Calculated properties

When ε-Ag₃Sn is calculated with PBEsol, the near-Fermi-level density of states (DOS, window half-width ≈ 0.2 eV) is 0.277 states/eV per atom.
When TiVW2 [F-43m] is calculated with WC, the near-Fermi-level density of states (DOS, window half-width ≈ 0.2 eV) is 1.293 states/eV per atom and the mean Fermi speed is 4.493 10⁵ m/s.
We ran PBEsol on VPt₂Al [#225] and found that its near-Fermi-level density of states (DOS, window half-width ≈ 0.2 eV) is 1.177 states/eV per atom, its mean Fermi speed is 2.650 10⁵ m/s, its spin polarization near EF is 46.46 % and its max. atomic spin moment ms is 1.442 μB.
We ran HSE06 on ZrCoNiSi₂ [#119] (uniaxial strain ∥ [001]: -2%) and found that its near-Fermi-level density of states (DOS, window half-width ≈ 0.2 eV) is 0.242 states/eV per atom, its spin polarization near EF is 16.71 %, its max. atomic spin moment ms is 1.502 μB, its energy difference ΔE with respect to the unstrained lattice is 3.743 meV/atom and its uniaxial stress σ (positive in tension) is -4.391 GPa.
We ran vdW-DF on D019 Ti₃In [#194] and found that its near-Fermi-level density of states (DOS, window half-width ≈ 0.2 eV) is 0.999 states/eV per atom.
When In4GaAsSb4 [R3m] is calculated with SCAN, the near-Fermi-level density of states (DOS, window half-width ≈ 0.2 eV) is 0.044 states/eV per atom.
When HfNi2Si2 [I4/mmm] (on the lattice of TiNi2Si2) is calculated with LDA (VWN), the near-Fermi-level density of states (DOS, window half-width ≈ 0.2 eV) is 0.627 states/eV per atom.
We ran r²SCAN on VZrCN [#166] (with the lattice vectors of VTiCN) and found that its near-Fermi-level density of states (DOS, window half-width ≈ 0.2 eV) is 0.380 states/eV per atom.
We ran HISS on TiTaNbIr [#216] and found that its near-Fermi-level density of states (DOS, window half-width ≈ 0.2 eV) is 0.696 states/eV per atom and its mean Fermi speed is 4.015 10⁵ m/s.
When Ag₅Cu₃ [#123] (uniaxial strain ∥ [110]: +1.5%) is calculated with rMS-RPBEl, the near-Fermi-level density of states (DOS, window half-width ≈ 0.2 eV) is 0.280 states/eV per atom.
When WMoRuPt [#40] (with the lattice vectors of NbMoRuPt) is calculated with r²SCAN, the near-Fermi-level density of states (DOS, window half-width ≈ 0.2 eV) is 0.706 states/eV per atom.
When B2 IrAl [#221] (biaxial ε∥ = +0.75%, (110) plane) is calculated with r²SCAN, the near-Fermi-level density of states (DOS, window half-width ≈ 0.2 eV) is 0.242 states/eV per atom, the mean Fermi speed is 3.852 10⁵ m/s, the energy difference ΔE with respect to the unstrained lattice is 2.048 meV/atom and the mean in-plane stress σ∥ (positive = tensile) is 3.264 GPa.